GdAgTiO4 (Pnma) | r2SCAN+U (remark: the magnetic order is undecided) | net magnetization 0.00 Bohr magnetons per atom
orthorhombic KHgCd (Pmna, No. 53) | r2SCAN | net magnetization 0.00 Bohr magnetons per atom
tetragonal Li2MnI4 (I-42m, No. 121) | r2SCAN+rVV10 | net magnetization 0.00 Bohr magnetons per atom
Cs2Ag2F11 (Cm) | r2SCAN (remark: the magnetic order is undecided) | largest atomic magnetic moment 0.48 μ_B | Js 0.04 T | min(E_non-FM) − EFM 0.0 meV per magnetic atom
monoclinic LiFeSi (P2_1/m, No. 11) | r2SCAN+rVV10 | net magnetization 0.00 Bohr magnetons per atom
tetragonal Cs2MnPF (P4/nmm, No. 129) | r2SCAN | formation enthalpy -1.53 eV per atom
Li3Eu4As3F2 (R3m) | r2SCAN | density 5.92 g/cm³ | energy above the lowest-energy combination of other phases 54 meV/atom | cohesive energy of the solid 3.87 eV per atom | D(EF) 0.40 per eV per atom
cubic Ni4Al3Si (Im-3m, No. 229) | r2SCAN | density 6.24 g/cm³ | energy above the lowest-energy combination of other phases 14 meV/atom | cohesive energy of the solid 4.87 eV per atom | D(EF) 0.32 per eV per atom
hexagonal CeRu3Si2 (P6/mmm, No. 191), no spin | r2SCAN | formation enthalpy -0.69 eV per atom
orthorhombic Rh5B (Cmcm, No. 63) | r2SCAN | density 11.57 g/cm³ | energy above the lowest-energy combination of other phases 50 meV/atom | cohesive energy of the solid 5.67 eV per atom | D(EF) 1.34 per eV per atom
trigonal KBaTa2S6 (P-3, No. 147) | r2SCAN | net magnetization 0.00 Bohr magnetons per atom
orthorhombic BeSiO3 (Ama2, No. 40) | HSE06 | calculated direct band gap 6.99 eV | density 2.33 g/cm³ | energy above the lowest-energy combination of other phases 107 meV/atom
orthorhombic BaAu2GeSe4 (I222, No. 23) | r2SCAN+rVV10 | density 6.94 g/cm³ | energy above the lowest-energy combination of other phases 13 meV/atom | cohesive energy of the solid 3.86 eV per atom
tetragonal LiFeP (P4/nmm, No. 129) | r2SCAN | density 3.70 g/cm³ | energy above the lowest-energy combination of other phases -35 meV/atom | cohesive energy of the solid 3.81 eV per atom
orthorhombic CoAsS (Pmn2_1, No. 31) | PBE | modulus of rigidity (G) 97 GPa | Young modulus 235 GPa
CsSrPS4 (P21/m) | PBE | density 2.98 g/cm³ | cohesive energy of the solid 3.79 eV per atom
monoclinic LiMn2BO4 (Pc, No. 7) | r2SCAN | atomic volume 9.8 Å3/atom
orthorhombic Cs2RbCrO4 (Pmmn, No. 59) | r2SCAN+U | formation enthalpy -1.97 eV per atom
cubic CuMn2Se4 (Fd-3m, No. 227) | r2SCAN | net magnetization 1.00 Bohr magnetons per atom
CsPdThCl7 (Pm) | r2SCAN+rVV10 | formation enthalpy -1.94 eV per atom
VWC2 (P63/mmc) | PBE | formation enthalpy -0.17 eV per atom
W2Mo2TcN3 (P3m1) | PBEsol, from the elastic constants | longitudinal sound velocity vl (polycrystalline average) 6.81 km s⁻¹ | transverse elastic wave velocity vt of the polycrystalline material 3.70 km s⁻¹ | Debye temperature (TD) derived from the elastic tensor 547 K
V2AlB6 (R-3m), no spin | r2SCAN | atomic volume 7.9 Å3/atom
PaN2 (C2/c) | r2SCAN | largest atomic magnetic moment 0.36 μ_B | Js 0.21 T | absolute DOS spin polarization at EF 12 % | min(E_non-FM) − EFM 7 meV per magnetic atom